{"formula": "Al deposited on BAs(110)", "xc": "r2SCAN with HSE06 band edges", "remark": "this method failed a lab check: a barrier's change between two contacts on one III–V crystal; this method failed a lab check: a barrier's change between two nitrides or other such compounds on Si or Ge", "n-SBH [eV]": 1.57, "p-SBH [eV]": 0.196}
{"formula": "LaPb3(100)/Li3Sb(110)", "xc": "r2SCAN+rVV10 with HSE06 band edges", "remark": "this method failed a lab check: a barrier's change between two metals on one substrate", "n-SBH [eV]": 0.233, "p-SBH [eV]": 0.795}
{"formula": "YSi(001)/MgO(100)", "xc": "r2SCAN+rVV10 with HSE06 band edges", "remark": "this method failed a lab check: a barrier's change between two metals on one substrate", "n-SBH [eV]": 2.45, "p-SBH [eV]": 4.24}
{"formula": "MoP2(010)/AlN(10-10)", "xc": "r2SCAN+rVV10 with HSE06 band edges", "remark": "this method failed a lab check: a barrier's change between two metals on one substrate", "n-SBH [eV]": 1.69, "p-SBH [eV]": 3.96}
{"formula": "Im-3m Na(100) on I4/mmm Ba2PbO4(001)", "xc": "r2SCAN+rVV10 with HSE06 band edges", "remark": "this method failed a lab check: a barrier's change between two metals on one substrate", "n-SBH [eV]": -0.139, "p-SBH [eV]": 2.55}
{"formula": "Rh(001) in contact with YPO4(100)", "xc": "r2SCAN+rVV10 with HSE06 band edges", "n-SBH [eV]": 4.01}
{"formula": "Ca5Ge3 deposited on SiGe(110)", "xc": "r2SCAN with HSE06 band edges", "n-SBH [eV]": 0.837, "p-SBH [eV]": 0.197}
{"formula": "monolayer MoSi2N4/Pt(110)", "xc": "r2SCAN+rVV10 with HSE06 band edges", "remark": "this method failed a lab check: a barrier's change between two contacts, against spectra", "n-SBH [eV]": 0.442, "p-SBH [eV]": 1.93}